Calculated properties

Task: estimate the r2SCAN+rVV10 result for the (010) surface of Rb2PtS2 (Immm) (ending in S over Rb2Pt, from the bulk band edges).
Answer: ionization potential 4.56 eV

Q: What does HSE06 give for CuMg2GaS4(110) surface (I-42m) (terminated by CuGaS2 over Mg2S2, from the bulk band edges)?
A: The ionization potential is 6.57 eV.

Q: What does r2SCAN give for the (110) surface of Ag2AlBSe4 (I-4) (ending in Se over AgB, from the bulk band edges)?
A: The ionization potential is 5.75 eV.

Q: What does HSE06 give for the (111) surface of Cs2PoI6 (Fm-3m) (ending in CsI3 over Po, from the bulk band edges)?
A: The ionization potential is 6.32 eV.

Q: What does HSE06 give for C9H7AgBF4N7(100) surface (P2_1/m) (terminated by 2 H over 2 H, 2 C (out of C4N2), 2 C, 2 C, 3 N, 2 H, C2N2 (out of C4N2), F and F, from the bulk band edges)?
A: The ionization potential is 5.50 eV.

Task: estimate the HSE06 result for Pb7SnTe8(100) surface (Fm-3m) (terminated by Pb3SnTe4 over Pb4Te4, from the bulk band edges).
Answer: ionization potential 4.37 eV

Q: What does r2SCAN+U give for cobalt(II) chromite spinel(110) surface (terminated by a half layer of O over a half layer of Cr, a half layer of O and CoCrO2, from the bulk band edges)?
A: The ionization potential is 5.98 eV.

Q: What does r2SCAN+rVV10 give for Tl2HgSnSe4(110) surface (I-42m) (terminated by a half layer of Tl over Se, from the bulk band edges)?
A: The ionization potential is 4.40 eV.

Task: estimate the HSE06 result for SrCuSeF(101) surface (P4/nmm) (terminated by Sr over CuF, from the bulk band edges).
Answer: ionization potential 3.03 eV

Q: What does r2SCAN give for Cu2(PO4)F(10-1) surface (C2/c) (terminated by O over CuO, from the bulk band edges)?
A: The ionization potential is 7.07 eV.

Task: estimate the HSE06 result for HgCd2S3(100) surface (Cmc2_1) (terminated by HgS over CdS, from the bulk band edges).
Answer: ionization potential 5.92 eV

Task: estimate the HSE06 result for barium zirconium oxide(100) surface (I4/mcm) (terminated by O over BaZrO, from the bulk band edges).
Answer: ionization potential 6.96 eV

Task: estimate the r2SCAN result for the (10-1) surface of SrNb2O6 (P21/c) (ending in O (out of Nb2O) over O, O, O, 2 Nb (out of Nb2O) and O, from the bulk band edges).
Answer: ionization potential 8.02 eV

Q: What does HSE06 give for the (110) surface of cubic BaSnO3 (Pm-3m) (ending in half a plane of O over BaSnO, from the bulk band edges)?
A: The ionization potential is 7.54 eV.
When BaSnO3 (Pm-3m) is measured, the ionisation energy is 7.01 eV.

Task: estimate the HSE06 result for C4H14MnN8O6(121) surface (P-1) (terminated by H over H, O, H and CHNO2, from the bulk band edges).
Answer: ionization potential 5.54 eV

Task: estimate the HSE06 result for the (11-1) surface of Cu2CdSiTeSe3 (Cm) (ending in half a plane of Cd over Se, from the bulk band edges).
Answer: ionization potential 5.53 eV

Task: estimate the HSE06 result for the (001) surface of BaCu2Te2 (Pnma) (ending in Ba over Te, from the bulk band edges).
Answer: ionization potential 3.36 eV

Q: What does HSE06 give for C14H14MnN10(100) surface (P2_1/c) (terminated by H (out of HN) over C, N, H, C, C, H, H, C, C, H, C, C, H, H, N, N, H, H, C, C, H, C, C, H, H, C, C, H, N, C, N, N, HN and Mn, from the bulk band edges)?
A: The ionization potential is 5.29 eV.

Q: What does r2SCAN give for 1:2 ordered perovskite barium magnesium tantalum oxide(0001) surface (terminated by a half layer of Mg over Ba, from the bulk band edges)?
A: The ionization potential is 4.09 eV.

Q: What does r2SCAN give for the (001) facet of Ca2YW2O8(AsO4) (I4_1/a) (terminated by 2 O over Ca, from the bulk band edges)?
A: The ionization potential is 7.68 eV.

Task: estimate the r2SCAN+U result for Ni(BF4)F(010) surface (C2/c) (terminated by 2 F over B, from the bulk band edges).
Answer: ionization potential 8.99 eV

Q: What does r2SCAN+rVV10 give for KPrS2(10-11) surface (R-3m) (terminated by a half layer of K over S, from the bulk band edges) (remark: 4f levels left out)?
A: The ionization potential is 4.89 eV.

Q: What does HSE06 give for Ca4PNSe(001) surface (Cmcm) (terminated by a half layer of Ca over Ca2PNSe, from the bulk band edges)?
A: The ionization potential is 2.30 eV.

Q: What does HSE06 give for the (11-1) surface of LuCu2O4 (C2/c) (ending in O over LuO, from the bulk band edges)?
A: The ionization potential is 6.52 eV.